First-principles data

formula; symmetry; case; functional; remark; phonon frequency (below which 50% of the heat is carried) [THz]; phonon mean free path (below which 50% of the heat is carried) [nm]
4H-SiC; P63mc; Ca atom occupying a Si lattice site (Ca_Si), 4H polytype, quasi-cubic (k) Si site, charge +1, 3 unpaired electrons, no free-carrier scattering, 1e20 defects/cm³, 300 K, relaxation-time approximation; PBEsol (partly with r2SCAN force constants) + T-matrix and Boltzmann transport; "the same calculation in r2SCAN missed its lab check on dopants that give free carriers; the defect's scattering is probably a little low; leaves out scattering by the defect's spin or reorientation; from a small supercell, whose images affect the defect strongly"; 2.6; 1000
3C-GaP; -; F atom occupying a P lattice site (F_P), charge +2, F relaxed off the site, no free-carrier scattering, 1e20 defects/cm³, 300 K, relaxation-time approximation; HSE06 (partly with r2SCAN force constants) + T-matrix and Boltzmann transport; "the same calculation in r2SCAN missed its lab check on dopants that give free carriers; the defect's scattering is probably a little low"; 1.2; 530
diamond cubic Si; Fd-3m; Te on Si's site, charge +2, no free-carrier scattering, 1e20 defects/cm³, 300 K, relaxation-time approximation; r2SCAN + T-matrix and Boltzmann transport; this method missed its lab check on dopants that give free carriers; 1.6; 820
C; Fd-3m; interstitial Fe, neutral, 2 unpaired electrons, 1e20 defects/cm³, 300 K, relaxation-time approximation; HSE06 (partly with r2SCAN force constants) + T-matrix and Boltzmann transport; "the same calculation in r2SCAN missed its lab check; leaves out scattering by the defect's spin or reorientation; from a small supercell, whose images affect the defect strongly"; 3.3; 2000
α-Al2O3; -; Ta atom occupying an Al lattice site (Ta_Al), charge +2, no free-carrier scattering, 1e20 defects/cm³, 300 K, relaxation-time approximation; HSE06 (partly with r2SCAN force constants) + T-matrix and Boltzmann transport; "the same calculation in r2SCAN missed its lab check on dopants that give free carriers; the defect's scattering is probably a little low; may not be converged in the phonon mesh"; 5.3; 28